formula  method  remark  thermodynamic threshold energy at 0 K [eV]
gas-phase dissociative ionization e⁻ + SrMe → Sr⁺ + CH3 + 2 e⁻  ωB97M-V//ωB97X-D3(BJ)  not checked against measurements  7.10
gas-phase dissociative electron attachment e⁻ + Si(iBu)F2 → SiF2⁻ + iBu  ωB97M-V//ωB97X-D3(BJ)  not checked against measurements  1.30